| Crystal | Case | Method | Remark | Transition level ε(1+/2+) measured from the VBM [eV] | Transition level ε(1+/2+) measured down from the CBM [eV] | Transition level ε(0/1+) measured from the VBM [eV] | Donor ionization energy (0/1+) [eV] |
|---|---|---|---|---|---|---|---|
| gallium nitride | Sb_Ga | hybrid DFT (HSE06) | further charges may be stable | 2.69 | 0.51 | 2.80 | 0.39 |